Computed values

scandium copper gallium oxide ScCu$_{2}$GaO$_{4}$ [P-3m1], +1.6% uniaxial deformation along [0001] by PBE+U -> energy relative to the unstrained structure 3.083 meV/atom, longitudinal stress in uniaxial tension (+) or compression (−) 5.214 GPa
ordered PbS0.25Se0.25Te0.5 [R3m], +2% biaxial strain in the (0001) plane by LDA -> energy relative to the unstrained structure 5.085 meV/atom, mean biaxial stress (tension positive) 1.407 GPa
carbon, 2D slab, uniaxial strain of +0.75% in the sheet plane, transverse to the shortest primitive vector by PET-MAD-S 1.6 (machine-learned potential) -> energy relative to the unstrained structure 1.313 meV/atom, in-plane uniaxial stress (+ tensile, − compressive) 2.161 N/m
MoSSe, 2D slab, +2% in-plane biaxial strain by Stillinger-Weber (force field) -> energy relative to the unstrained structure 9.016 meV/atom, average in-plane stress σ$_{2D}$ (+ tensile, − compressive) 2.300 N/m
In$_{4}$GaAs$_{2}$Sb$_{3}$ [R3m], (001)-plane biaxial strain: +3%, cell clamped out of plane by GGA-PBE -> energy relative to the unstrained structure 15.98 meV/atom, mean biaxial stress (tension positive) 2.480 GPa
lithium manganese cobalt oxide Li$_{2}$Mn$_{2}$CoO$_{8}$ [C2/m], under biaxial strain of -2% in the (001) plane by MACE-MPA-0 (machine-learned potential) -> energy relative to the unstrained structure 6.354 meV/atom, mean biaxial stress (tension positive) -4.970 GPa
Sb$_{2}$SSeI$_{2}$ [Pmn2$_{1}$], +2.4% uniaxial deformation along [010] by PBE+D3(BJ) -> energy relative to the unstrained structure 1.479 meV/atom, longitudinal stress in uniaxial tension (+) or compression (−) 0.666 GPa
AgBiCr2O8 [I-4], +5.4% shear strain between [100] and [001] by GGA-PBEsol -> energy relative to the unstrained structure 3.160 meV/atom, shear stress 1.515 GPa
In3GaAsSb3 [Pmm2], +3.6% shear strain between [100] and [010] by GGA-PBE -> energy relative to the unstrained structure 1.918 meV/atom, shear stress 0.530 GPa
rock-salt strontium telluride [Fm-3m], +1% uniaxial deformation along [111] by GGA-PBEsol -> energy relative to the unstrained structure 0.320 meV/atom, longitudinal stress in uniaxial tension (+) or compression (−) 0.395 GPa
HgZnSeTe [R3m], under biaxial strain of -3% in the (10-10) plane by r²SCAN -> energy relative to the unstrained structure 13.15 meV/atom, mean biaxial stress (tension positive) -2.264 GPa
zinc-blende gallium bismuthide, +1.6% uniaxial deformation along [001] by GGA-PBEsol -> energy relative to the unstrained structure 0.880 meV/atom, longitudinal stress in uniaxial tension (+) or compression (−) 0.591 GPa